Compound & Space group & Case & Theory & Remark & Result \\
\hline
FrYPo2 & P63/mmc & I substituting for Po, 25% I & MS0 & doubtful: the moment doesn't fit the electron count, so bands are partly filled on this k-mesh & net spin magnetization integrated over the cell 0.611 μB; largest atomic spin magnetic moment 0.351 μB \\
Zr$_{3}$IrNi$_{2}$Zn$_{3}$ & P$\bar{6}$2m & - & DFT (r2SCAN) & - & formation energy -0.50 eV per atom \\
TiAl$_{2}$Cl$_{8}$ & C2/c & neutral point defect $\mathrm{V_{Al}}$, 44-atom cell & r2SCAN+D3(BJ)-ATM & - & net spin magnetization integrated over the cell 5 μB; largest atomic spin magnetic moment 1.562 μB \\
Cu$_{4}$Ga$_{3}$FeS$_{8}$ & C2 & - & MACE-MPA-0 (machine-learned potential) & - & formation energy -0.52 eV per atom \\